Simulation summary

We ran RPBE on rescaled r2SCAN geometries on a free-standing 0.47 nm thick (110) film of Ta (space group Im-3m) (2 atomic layers) (remark: this method missed its lab check on elements' work functions) and found that its workfunction ϕ is 4.45 eV.

We ran rev-vdW-DF2 on an adlayer of Cp on Si-terminated ZrSi2(021) (axes c < a < b) (slab area 1.53 × 10⁻¹⁴ cm² per cell) and found that its work function at a coverage of 4.6 per nm² is 3.96 eV, its q_Bader per adsorbate (average, 4.6 nm⁻²) is -0.70 e, its work function at a coverage of 5.2 per nm² is 4.04 eV and its q_Bader per adsorbate (average, 5.2 nm⁻²) is -0.63 e.

We ran rev-vdW-DF2 on CH3C/Cu(111) (slab area 0.9 × 10⁻¹⁴ cm² per cell) (remark: at best metastable in rev-vdW-DF2) and found that its work function at a coverage of 10.0 per nm² is 3.20 eV, its q_Bader per adsorbate (average, 10.0 nm⁻²) is -0.41 e, its work function at a coverage of 11.1 per nm² is 2.98 eV and its q_Bader per adsorbate (average, 11.1 nm⁻²) is -0.41 e.

When an adlayer of NH on Al/Rh-terminated RhAl(110) (1.01 nm² cell) is calculated with rev-vdW-DF2, the work function at a coverage of 1.0 per nm² is 4.72 eV, the q_Bader per adsorbate (average, 1.0 nm⁻²) is -1.31 e, the work function at a coverage of 4.0 per nm² is 4.04 eV, the q_Bader per adsorbate (average, 4.0 nm⁻²) is -1.33 e, the work function at a coverage of 5.9 per nm² is 3.66 eV and the q_Bader per adsorbate (average, 5.9 nm⁻²) is -1.33 e.

When a suspended (110)-oriented film, 1.06 nm in thickness, of AlIr (space group No. 221) (5-atomic-layer slab, ordered Cl adsorption on the top side at a coverage of 7.9 × 10¹⁴ atoms/cm²) is calculated with RPBE on rescaled r2SCAN geometries (remark: this method missed its lab check on elements' work functions), the WF (avg. of top and bottom faces) is 5.00 eV.

We ran r2SCAN+rVV10 on a fully strained (unrelaxed in-plane) epitaxial Mo layer on Ru(0001) (2 atomic layers thick) and found that its vacuum level relative to the Fermi level is 5.25 eV, its d_min between first-ML atoms and substrate Ru is 2.70 angstrom, its Bader atomic charge averaged over the first layer is 0.27 e, its abs(μ_spin) per atom (Hirshfeld, top layer) is 0.00 Bohr magnetons and its top-layer εd relative to EF is -0.01 eV.

We ran PBEsol on rescaled r2SCAN geometries on a suspended (100)-oriented film, 0.69 nm in thickness, of NbAs (niobium arsenide) (space group No. 109) (4-layer slab) (remark: this method missed its lab check on elements' work functions) and found that its workfunction ϕ is 4.60 eV.

When a free-standing 1.95 nm diameter [110] nanowire of Pt (space group Fm-3m) (55 atoms per repeat) is calculated with RPBE on rescaled PBEsol geometries (remark: this method missed its lab check on elements' work functions), the workfunction ϕ is 5.43 eV.

We ran r2SCAN+rVV10 on initially bare cubic TaN(100), after replacing 2.6 N per nm² by O (periodic surface cell, 0.77 nm² in area) (remark: a rebuilt layer, which a real surface needn't reach; r2SCAN+rVV10's magnetism here may be an artefact; the starting surface has a lower form) and found that its vacuum level relative to the Fermi level is 4.75 eV and its shift in work function (ΔΦ) caused by the surface modification is 1.63 eV.

When a full inhibitor layer of (dimethylamino)dimethyl(octyl)silane (bound by SiMe2(nOct)(NMe2) → SiC11H26N* + CH3*) on clean W(110) surface (grafting density 1.3 molecules/nm², 1.48 nm² simulation cell) is calculated with r2SCAN+rVV10 (remark: this form may be reached only by further steps), the electronic work function (eWF) is 3.19 eV.

When a fully strained (unrelaxed in-plane) epitaxial Cu layer on Pd(110) (3 atomic layers thick) is calculated with r2SCAN+rVV10 (remark: the slab's magnetism may be an artefact; two layers have merged into one denser, buckled layer), the vacuum level relative to the Fermi level is 4.78 eV, the d_min between first-ML atoms and substrate Pd is 2.51 angstrom, the Bader atomic charge averaged over the first layer is 0.16 e, the abs(μ_spin) per atom (Hirshfeld, top layer) is 0.00 Bohr magnetons and the top-layer εd relative to EF is -2.29 eV.

When initially bare TiN(100), after replacing 8.4 N per nm² by 3 F each (periodic surface cell, 0.71 nm² in area) is calculated with r2SCAN+rVV10 (remark: a rebuilt layer, which a real surface needn't reach), the vacuum level relative to the Fermi level is 4.83 eV and the shift in work function (ΔΦ) caused by the surface modification is 2.03 eV.